Relaxed structures from a DFT study of randomly placed Re atoms on Rh sites in Rh (Fm-3m); 12.0 per 100 lattice sites

They can include metastable forms, forms that only their symmetry keeps from distorting, and reference structures, such as a clean host or a free molecule. Many lattices were held, and may come from another functional. Learned potentials proposed many of the starting structures, and made any amorphous part.

A periodic cell (25 Re and 183 Rh atoms), relaxed in PBEsol with the lattice free:
208
Lattice="3.7883 -9.4587 9.4637 3.7887 -7.568 -11.3577 13.2557 5.6738 -0.0001" pbc="T T T"
Rh 5.692 -7.564 -9.471
Re 7.567 -5.71 -9.466
Rh 11.374 -5.639 -9.47
Rh 9.515 -3.789 -9.476
Rh 13.225 -3.77 -9.47
Rh 17.012 -3.792 -9.457
Rh 15.138 -1.918 -9.522
Rh 9.465 -9.456 -7.556
Rh 3.802 -7.577 -7.56
Rh 7.541 -7.573 -7.567
Rh 11.359 -7.589 -7.574
Rh 5.695 -5.677 -7.578
Rh 9.479 -5.656 -7.601
Rh 13.246 -5.653 -7.575
Rh 17.062 -5.668 -7.561
Rh 7.546 -3.802 -7.584
Re 11.348 -3.792 -7.55
Rh 13.237 -1.902 -7.593
Rh 15.149 0.041 -7.569
Re 5.699 -9.468 -7.548
Rh 15.162 -3.788 -7.547
Re 5.693 -11.36 -5.704
Rh 9.48 -11.353 -5.676
Rh 7.534 -9.465 -5.674
Rh 11.358 -9.45 -5.691
Re 5.684 -7.597 -5.657
Rh 9.487 -7.558 -5.691
Rh 13.243 -7.558 -5.678
Rh 17.043 -7.532 -5.67
Rh 3.796 -5.68 -5.665
Rh 7.557 -5.687 -5.68
Rh 11.361 -5.669 -5.691
Rh 15.131 -5.691 -5.691
Rh 5.681 -3.805 -5.668
Rh 9.5 -3.797 -5.709
Rh 13.28 -3.792 -5.713
Rh 17.072 -3.786 -5.688
Rh 7.58 -1.877 -5.669
Rh 11.353 -1.91 -5.694
Rh 15.148 -1.874 -5.69
Rh 13.284 0.01 -5.701
Rh 9.466 -13.245 -3.795
Rh 15.159 -11.386 -3.798
Rh 7.565 -11.344 -3.775
Rh 11.355 -11.341 -3.804
Rh 5.688 -9.462 -3.802
Rh 9.473 -9.459 -3.776
Rh 13.262 -9.464 -3.792
Rh 17.051 -9.475 -3.781
Rh 3.8 -7.554 -3.804
Rh 7.57 -7.566 -3.797
Rh 11.362 -7.577 -3.769
Rh 18.925 -7.58 -3.781
Rh 15.156 -7.549 -3.784
Re 5.683 -5.671 -3.786
Rh 9.474 -5.668 -3.786
Rh 13.267 -5.675 -3.768
Rh 17.044 -5.684 -3.79
Rh 3.81 -3.789 -3.807
Rh 11.354 -3.773 -3.775
Rh 15.148 -3.803 -3.754
Rh 5.687 -1.9 -3.772
Rh 9.481 -1.876 -3.761
Rh 13.261 -1.898 -3.817
Rh 7.59 -0.013 -3.789
Rh 11.349 -0.005 -3.791
Rh 15.142 0.007 -3.803
Rh 13.28 1.864 -3.798
Rh 7.561 -3.783 -3.742
Rh 9.487 -15.107 -1.862
Rh 7.573 -13.255 -1.883
Rh 11.336 -13.258 -1.859
Re 15.125 -13.265 -1.898
Rh 17.031 -11.374 -1.881
Rh 5.7 -11.334 -1.878
Rh 9.491 -11.345 -1.879
Rh 13.273 -11.348 -1.86
Rh 20.804 -11.346 -1.877
Rh 11.357 -9.461 -1.882
Re 18.967 -9.459 -1.882
Re 7.575 -9.447 -1.896
Rh 15.144 -9.449 -1.88
Rh 5.677 -7.558 -1.892
Rh 9.472 -7.604 -1.887
Rh 13.274 -7.572 -1.894
Rh 17.037 -7.566 -1.888
Rh 3.791 -5.675 -1.9
Rh 11.359 -5.657 -1.894
Re 15.12 -5.654 -1.883
Rh 7.57 -5.647 -1.9
Rh 1.888 -3.78 -1.885
Re 5.684 -3.795 -1.877
Re 9.486 -3.809 -1.892
Rh 13.281 -3.798 -1.895
Rh 17.026 -3.791 -1.885
Rh 3.792 -1.927 -1.91
Re 7.578 -1.865 -1.895
Rh 11.316 -1.875 -1.893
Rh 15.146 -1.91 -1.857
Rh 5.673 0.014 -1.886
Re 9.485 0.013 -1.897
Rh 13.293 0.012 -1.885
Rh 11.344 1.892 -1.869
Rh 13.254 3.8 -1.887
Rh 7.567 -15.118 0
Re 9.495 -13.215 -0.018
Rh 7.587 -11.357 -0.015
Rh 11.346 -11.36 0.007
Re 15.158 -11.324 -0.009
Rh 9.439 -9.454 -0.017
Rh 13.278 -9.466 -0.004
Rh 17.058 -9.473 -0.033
Rh 5.678 -9.439 -0.024
Re 3.791 -7.561 0.014
Rh 7.582 -7.57 -0.018
Rh 11.354 -7.552 0.009
Rh 18.947 -7.57 -0.025
Rh 15.144 -7.546 -0.027
Rh 5.656 -5.676 -0.007
Rh 9.476 -5.661 -0.002
Rh 13.272 -5.685 -0.021
Rh 17.039 -5.69 -0.013
Rh 3.801 -3.772 -0.011
Rh 7.6 -3.77 -0.04
Rh 11.341 -3.775 -0.009
Rh 15.162 -3.787 0.002
Rh 1.918 -1.896 -0.004
Rh 5.699 -1.915 -0.021
Re 9.467 -1.894 0.002
Rh 13.252 -1.894 0.007
Rh 7.575 -0.056 -0.015
Rh 3.786 0.005 0.023
Rh 11.352 -0.027 -0.016
Rh 15.161 -0.039 0.007
Rh 5.67 1.917 0.013
Rh 9.468 1.912 0.009
Rh 13.249 1.922 0.016
Re 11.398 3.759 -0.017
Rh 7.582 -13.259 1.906
Rh 9.471 -11.37 1.869
Rh 13.275 -11.359 1.896
Rh 5.697 -11.349 1.926
Rh 7.586 -9.459 1.884
Rh 11.378 -9.46 1.909
Rh 15.139 -9.472 1.915
Rh 5.655 -7.583 1.872
Rh 9.466 -7.573 1.895
Rh 13.266 -7.592 1.888
Rh 17.06 -7.571 1.892
Rh 3.792 -5.675 1.871
Rh 7.562 -5.676 1.899
Rh 11.351 -5.668 1.898
Rh 15.165 -5.685 1.887
Rh 1.88 -3.774 1.916
Rh 5.676 -3.778 1.903
Rh 9.469 -3.77 1.883
Rh 13.258 -3.792 1.888
Rh 17.044 -3.778 1.87
Rh 3.772 -1.902 1.926
Rh 7.595 -1.901 1.882
Rh 11.371 -1.878 1.87
Rh 15.163 -1.895 1.886
Rh 5.677 0.011 1.899
Rh 9.466 -0.006 1.888
Rh 13.267 0.01 1.896
Rh 11.351 1.895 1.876
Rh 7.562 -11.37 3.77
Rh 5.668 -9.455 3.794
Rh 9.467 -9.421 3.787
Re 13.253 -9.443 3.753
Rh 3.789 -7.579 3.806
Rh 7.596 -7.572 3.799
Rh 15.127 -7.58 3.794
Rh 11.372 -7.549 3.796
Re 18.886 -7.548 3.77
Rh 5.691 -5.689 3.779
Rh 9.474 -5.684 3.823
Rh 17.06 -5.681 3.804
Rh 13.25 -5.65 3.8
Rh 3.768 -3.763 3.82
Rh 7.569 -3.784 3.775
Rh 11.378 -3.801 3.809
Rh 15.139 -3.772 3.813
Rh 9.471 -1.898 3.782
Rh 13.252 -1.897 3.825
Rh 11.367 -0.039 3.797
Rh 15.148 0.006 3.806
Rh 5.665 -11.352 5.661
Rh 7.597 -9.458 5.684
Rh 5.682 -7.604 5.67
Re 9.444 -7.576 5.673
Rh 13.245 -7.591 5.668
Rh 3.789 -5.654 5.673
Rh 7.587 -5.685 5.672
Re 11.348 -5.684 5.668
Rh 15.164 -5.655 5.653
Rh 9.478 -3.799 5.679
Re 13.258 -3.785 5.682
Re 17.051 -3.786 5.673
Rh 11.36 -1.926 5.662
Rh 15.149 -1.921 5.672
Rh 11.381 -7.561 7.549
Rh 5.659 -9.447 7.566
Rh 3.768 -7.574 7.559
Rh 7.573 -7.556 7.556
Rh 9.495 -5.672 7.556
Rh 13.249 -5.659 7.59
Rh 15.158 -3.794 7.567

A periodic cell (25 Re and 183 Rh atoms), relaxed in PBEsol with the lattice free:
208
Lattice="3.7849 -7.5669 -11.3557 -11.3583 3.7866 -7.5736 7.5701 11.3533 -3.787" pbc="T T T"
Rh -0.018 5.713 -20.86
Rh -1.898 3.784 -20.821
Rh -3.787 3.785 -18.961
Rh -5.689 -1.917 -18.925
Rh -3.781 0.029 -18.928
Rh -1.896 1.902 -18.921
Rh 0.006 3.762 -18.914
Rh -1.878 5.678 -18.942
Rh 1.903 5.684 -18.92
Rh -0.027 7.575 -18.929
Rh -5.681 -3.787 -17.073
Rh -3.823 -1.896 -17.082
Re -0.023 1.896 -17.062
Rh -7.584 -1.924 -17.034
Rh -5.67 0.012 -17.045
Rh -1.889 0.014 -17.031
Re 1.88 0.002 -17.019
Rh -3.783 1.898 -17.021
Rh 3.769 1.893 -17.025
Rh -1.877 3.775 -17.014
Rh 1.881 3.773 -17.025
Rh 5.655 3.833 -17.037
Rh -3.797 5.687 -17.041
Rh -0.008 5.672 -17.039
Re 3.773 5.676 -17.019
Rh -1.913 7.569 -17.046
Rh 1.911 7.559 -17.043
Rh -0.024 9.472 -17.04
Rh 0.017 0.013 -15.159
Rh -1.879 1.898 -15.153
Rh 3.785 3.787 -15.153
Rh 1.879 5.693 -15.173
Rh 5.685 5.691 -15.162
Rh 3.777 7.562 -15.161
Rh -1.897 -5.661 -15.148
Rh -3.774 -3.791 -15.109
Rh -0.002 -3.771 -15.122
Rh -5.677 -1.9 -15.142
Rh -1.885 -1.893 -15.129
Rh 1.874 -1.876 -15.137
Rh -7.554 -0.001 -15.148
Rh -3.785 -0.013 -15.132
Rh 3.765 0.006 -15.137
Rh -5.696 1.919 -15.14
Re 1.904 1.912 -15.133
Rh 5.676 1.885 -15.148
Rh -3.784 3.792 -15.138
Re -0.013 3.785 -15.128
Rh 7.581 3.78 -15.138
Rh -5.687 5.651 -15.138
Rh -1.89 5.669 -15.148
Rh -3.788 7.576 -15.145
Rh 0.015 7.568 -15.138
Rh 1.898 9.446 -15.129
Rh -1.897 9.467 -15.134
Rh -1.877 -3.788 -13.258
Rh 1.886 -3.747 -13.259
Rh -3.795 -1.889 -13.267
Rh -5.687 0.01 -13.258
Rh -7.595 1.907 -13.272
Rh -3.817 1.907 -13.257
Rh 0.022 1.906 -13.286
Rh 7.598 1.91 -13.258
Rh -5.701 3.787 -13.252
Rh -1.896 3.77 -13.259
Rh 1.883 3.758 -13.262
Rh -3.794 5.691 -13.272
Rh 0.004 5.69 -13.263
Rh 3.798 5.693 -13.252
Rh -5.687 7.567 -13.256
Rh -1.906 7.553 -13.261
Re 1.903 7.566 -13.267
Rh -0.003 9.436 -13.26
Rh -3.783 9.487 -13.259
Rh -1.912 11.374 -13.258
Rh 0.004 -5.695 -13.233
Re -0.002 -1.879 -13.218
Re 3.802 -1.9 -13.246
Rh -1.891 -0.001 -13.248
Rh 1.881 -0.005 -13.239
Rh 5.648 -0.024 -13.225
Rh 3.776 1.902 -13.231
Rh 5.686 3.794 -13.235
Re 9.467 3.791 -13.242
Rh 7.586 5.668 -13.211
Rh 5.688 7.581 -13.24
Rh 3.751 9.433 -13.235
Rh 3.786 -3.771 -11.397
Rh -0.012 -3.749 -11.383
Rh -1.899 -1.877 -11.381
Rh 1.892 -1.915 -11.38
Rh 5.67 -1.898 -11.362
Rh -0.001 0.015 -11.376
Rh 3.765 -0.007 -11.366
Rh -9.471 1.875 -11.357
Rh -7.575 3.815 -11.367
Rh 3.79 3.79 -11.362
Rh 7.558 3.777 -11.364
Rh -5.671 5.682 -11.359
Re 5.695 5.678 -11.378
Rh 9.458 5.689 -11.367
Rh 0.03 7.571 -11.351
Rh 3.748 7.559 -11.366
Re 7.53 7.55 -11.368
Rh 1.877 9.442 -11.374
Rh -5.667 9.473 -11.366
Rh -1.895 9.473 -11.359
Rh -3.815 11.346 -11.37
Re 3.775 -7.548 -11.332
Rh 1.904 -5.689 -11.339
Rh -7.56 -0.023 -11.345
Rh -3.782 0.013 -11.339
Rh -5.666 1.888 -11.347
Rh -1.912 1.898 -11.319
Re 1.885 1.9 -11.346
Rh 5.69 1.877 -11.349
Rh -3.789 3.774 -11.335
Rh 0.011 3.778 -11.333
Rh -1.895 5.681 -11.345
Rh 1.889 5.708 -11.34
Rh -3.784 7.556 -11.349
Rh 0.028 11.334 -11.349
Rh -1.882 13.259 -11.342
Rh 1.884 -3.775 -9.452
Rh -5.66 0.036 -9.478
Rh -1.883 0.031 -9.459
Rh 1.898 0.016 -9.465
Rh 5.668 0.001 -9.452
Rh -7.595 1.907 -9.47
Re -3.805 1.879 -9.478
Re 0.01 1.886 -9.469
Rh 3.785 1.888 -9.458
Rh -9.442 3.798 -9.467
Rh -5.682 3.775 -9.453
Rh -1.869 3.769 -9.474
Rh 5.677 3.784 -9.483
Rh -7.577 5.67 -9.457
Rh -3.81 5.703 -9.48
Re -0.006 5.684 -9.472
Rh 3.808 5.704 -9.466
Rh 7.552 5.696 -9.463
Rh -1.902 7.55 -9.459
Rh -5.699 7.561 -9.467
Re 1.895 7.558 -9.487
Rh 5.714 7.575 -9.457
Rh 9.443 7.575 -9.465
Rh 0.019 9.428 -9.486
Rh 3.797 9.439 -9.454
Rh -3.793 9.478 -9.473
Rh -1.874 11.364 -9.46
Rh 1.9 11.388 -9.45
Rh -0.021 13.26 -9.468
Rh -0.004 -1.919 -9.428
Rh 3.808 -1.894 -9.437
Rh 1.865 3.766 -9.449
Rh -1.879 -1.89 -7.571
Rh 1.912 -1.902 -7.586
Rh -3.8 0.028 -7.562
Rh -0.003 0.018 -7.597
Re 3.807 -0.013 -7.572
Rh -5.665 1.901 -7.571
Rh -1.925 1.91 -7.595
Rh 1.873 1.891 -7.585
Re -7.564 3.785 -7.578
Rh -3.796 3.764 -7.573
Re -0.01 3.815 -7.576
Rh 3.788 3.788 -7.577
Rh -5.684 5.664 -7.555
Rh -1.877 5.674 -7.569
Rh 1.872 5.698 -7.58
Rh 0.001 7.575 -7.586
Rh 3.804 7.589 -7.557
Re 7.576 7.573 -7.583
Rh 1.899 9.441 -7.598
Rh -1.897 9.452 -7.55
Re 5.663 9.47 -7.554
Rh 0.005 11.352 -7.559
Rh 3.774 11.359 -7.595
Rh 5.69 5.704 -7.547
Rh -3.778 7.595 -7.549
Rh -1.889 0.012 -5.676
Rh 1.898 0.012 -5.681
Re -3.779 1.883 -5.69
Rh 0.02 1.886 -5.661
Rh 3.783 1.888 -5.671
Rh 1.882 3.749 -5.685
Rh -5.691 3.766 -5.686
Rh -1.906 3.776 -5.693
Rh -3.794 5.709 -5.676
Rh 0.015 5.692 -5.695
Rh 3.816 5.677 -5.697
Rh 1.896 7.576 -5.668
Re 5.688 7.557 -5.68
Rh 3.818 9.429 -5.671
Rh 7.559 9.458 -5.687
Rh 5.695 11.351 -5.693
Rh 0.012 -1.928 -5.647
Rh -0.016 0.013 -3.778
Rh -1.92 1.904 -3.802
Re 1.91 1.913 -3.797
Rh 0.006 3.799 -3.791
Rh 3.77 3.784 -3.775
Rh 1.877 5.68 -3.779
Rh 3.774 7.563 -3.793
Rh 5.691 9.479 -3.784
Rh 0.033 1.859 -1.89
Rh 1.873 3.779 -1.914
Rh 3.78 5.671 -1.907

A periodic cell (25 Re and 183 Rh atoms), relaxed in PBEsol with the lattice free:
208
Lattice="-0.0017 7.5684 11.3521 0.0016 -11.3521 7.5676 15.1519 -0.0025 -0.0006" pbc="T T T"
Rh 3.783 -0.009 0.007
Rh 7.564 -0.009 0.016
Rh 3.797 -1.894 1.875
Re 7.56 -1.883 1.893
Re 11.356 -1.897 1.875
Rh 15.15 -1.883 1.897
Rh 1.894 -0.014 1.908
Rh 5.704 -0.028 1.901
Rh 9.472 -0.031 1.887
Rh 13.231 -0.024 1.905
Rh 11.374 -3.791 3.747
Rh 9.464 -1.885 3.74
Rh 1.887 -5.691 3.795
Rh 5.669 -5.677 3.785
Re 13.247 -5.674 3.796
Rh 9.467 -5.644 3.792
Rh 3.787 -3.775 3.773
Rh 7.606 -3.758 3.756
Re 15.145 -3.753 3.779
Rh 1.881 -1.91 3.788
Rh 5.699 -1.896 3.787
Rh 13.265 -1.89 3.799
Rh 0.012 -0.014 3.806
Rh 3.798 0.002 3.773
Rh 7.567 0.002 3.757
Rh 11.348 -0.013 3.769
Rh 1.894 1.887 3.766
Rh 5.699 1.904 3.774
Rh 9.463 1.891 3.785
Rh 13.233 1.877 3.78
Rh 5.702 -7.562 5.647
Rh 11.365 -5.686 5.647
Rh 1.865 -7.559 5.659
Rh 9.482 -7.586 5.677
Rh 13.255 -7.539 5.676
Re 0.017 -5.659 5.664
Rh 3.794 -5.711 5.653
Rh 7.573 -5.662 5.678
Rh 1.871 -3.768 5.676
Rh 5.666 -3.782 5.693
Rh 9.475 -3.786 5.707
Rh 13.285 -3.803 5.689
Rh 3.799 -1.881 5.678
Rh 7.577 -1.9 5.691
Rh 11.352 -1.859 5.706
Re 15.145 -1.906 5.677
Rh 1.888 -0.009 5.696
Rh 5.681 -0.007 5.685
Rh 9.474 0.013 5.696
Rh 13.254 -0.014 5.682
Rh 0.018 1.893 5.673
Rh 3.794 1.919 5.687
Rh 7.568 1.891 5.697
Rh 11.344 1.89 5.695
Rh 1.886 3.769 5.698
Rh 5.674 3.793 5.703
Rh 13.251 3.782 5.687
Rh 1.898 -9.446 7.545
Rh 0.008 -3.786 7.542
Re 7.553 -3.797 7.536
Rh 1.9 -1.889 7.547
Rh 9.463 -1.898 7.545
Rh 9.472 -9.465 7.571
Rh 13.268 -9.473 7.572
Rh 5.678 -9.445 7.568
Rh 3.788 -7.565 7.594
Rh 7.574 -7.575 7.603
Rh 11.365 -7.557 7.588
Re 15.115 -7.596 7.574
Rh 1.875 -5.71 7.564
Rh 5.716 -5.672 7.577
Rh 9.446 -5.676 7.592
Rh 13.261 -5.683 7.556
Rh 3.793 -3.754 7.611
Rh 11.352 -3.805 7.583
Rh 5.677 -1.917 7.578
Rh 13.259 -1.888 7.556
Rh 0.007 0.014 7.587
Rh 3.767 0.003 7.581
Rh 7.578 -0.011 7.568
Re 11.38 0.023 7.565
Re 1.891 1.873 7.57
Rh 5.669 1.902 7.568
Rh 9.481 1.885 7.565
Rh 13.253 1.884 7.571
Rh 0.027 3.749 7.574
Re 3.796 3.784 7.555
Rh 7.561 3.784 7.572
Rh 11.366 3.786 7.575
Rh 0.027 -9.438 9.449
Re 5.678 -7.576 9.449
Rh 13.253 -7.567 9.434
Rh 9.482 -0.033 9.437
Rh 3.781 1.905 9.432
Rh 11.359 1.871 9.446
Rh 1.898 3.769 9.429
Rh 5.663 3.768 9.441
Rh 9.467 3.78 9.449
Rh 13.28 3.758 9.447
Rh 0.026 5.701 9.439
Rh 3.772 5.692 9.432
Rh 7.563 5.676 9.444
Rh 11.358 5.69 9.435
Rh 11.385 -9.469 9.455
Rh 3.779 -9.435 9.461
Rh 7.54 -9.447 9.455
Re 1.908 -7.569 9.474
Rh 9.478 -7.538 9.451
Rh 0.004 -5.719 9.479
Rh 3.781 -5.706 9.465
Re 7.598 -5.695 9.471
Re 11.362 -5.678 9.475
Rh 1.878 -3.774 9.461
Rh 5.72 -3.765 9.466
Rh 9.453 -3.796 9.469
Rh 13.241 -3.775 9.472
Re 3.806 -1.904 9.485
Rh 7.598 -1.888 9.459
Rh 11.352 -1.888 9.486
Rh 15.139 -1.887 9.495
Rh 1.899 0.006 9.454
Rh 5.678 -0.01 9.45
Rh 13.256 -0.004 9.452
Rh 7.582 1.887 9.457
Re 15.136 1.924 9.486
Rh 0.023 -7.567 11.349
Rh 3.782 -7.553 11.332
Rh 7.575 -7.569 11.322
Rh 11.35 -7.561 11.329
Re 1.898 -5.667 11.328
Rh 5.692 -5.692 11.324
Rh 9.467 -5.694 11.33
Rh 13.243 -5.707 11.34
Rh 0.005 -3.772 11.348
Rh 3.778 -3.794 11.323
Rh 7.572 -3.777 11.344
Rh 5.667 -1.878 11.337
Re 13.249 -1.891 11.335
Rh 9.454 1.924 11.344
Rh 13.265 1.909 11.341
Rh 3.801 3.794 11.337
Rh 15.149 3.773 11.342
Rh 1.896 5.694 11.348
Rh 5.698 5.67 11.348
Rh 13.247 5.68 11.34
Rh 11.371 -3.783 11.351
Rh 1.911 -1.89 11.373
Re 9.461 -1.881 11.357
Rh 0.008 -0.004 11.355
Rh 3.775 -0.014 11.358
Rh 7.598 -0.005 11.356
Rh 11.37 -0.031 11.351
Rh 1.907 1.901 11.354
Rh 5.678 1.9 11.358
Rh 7.595 3.797 11.383
Rh 11.347 3.793 11.38
Rh 9.467 5.67 11.397
Rh 11.347 7.537 11.365
Rh 0.022 -5.668 13.226
Rh 1.899 -3.797 13.231
Rh 5.699 -3.78 13.232
Rh 9.484 -3.777 13.238
Rh 13.229 -3.791 13.225
Rh 7.605 -1.885 13.245
Rh 11.369 -1.89 13.23
Rh 15.139 -1.906 13.25
Re 1.894 0.021 13.217
Rh 9.47 -0.019 13.227
Rh 13.264 -0.011 13.249
Rh 7.583 1.887 13.245
Rh 11.363 1.886 13.247
Rh 5.701 3.81 13.247
Re 9.466 3.768 13.243
Rh 9.475 -7.555 13.258
Rh 3.767 -5.696 13.259
Rh 7.564 -5.678 13.253
Rh 11.379 -5.67 13.282
Rh 3.773 -1.866 13.262
Rh 5.664 -0.009 13.261
Rh 3.783 1.863 13.265
Rh 15.149 1.877 13.262
Rh 1.881 3.778 13.26
Rh 13.25 3.81 13.261
Rh 1.905 -5.658 15.14
Rh 5.678 -5.674 15.138
Rh 9.482 -5.67 15.144
Rh 0.004 -3.785 15.134
Rh 3.771 -3.782 15.141
Rh 7.586 -3.791 15.126
Re 11.372 -3.784 15.143
Rh 5.652 -1.892 15.143
Rh 9.472 -1.917 15.146
Rh 13.26 -1.921 15.149
Rh 0.001 0.025 15.122
Re 3.825 -0.011 15.138
Rh 7.581 0.003 15.123
Rh 11.37 0.01 15.126
Rh 13.24 -5.663 15.154
Rh 1.912 -1.874 15.153
Re 1.896 -3.805 17.04
Rh 5.693 -3.791 17.019
Rh 9.478 -3.779 17.008
Rh 13.237 -3.785 17.023
Rh 0.007 -1.897 17.036
Rh 3.789 -1.903 17.023
Rh 7.574 -1.891 17.003
Rh 11.356 -1.913 16.993
Rh 0.03 -3.779 18.904
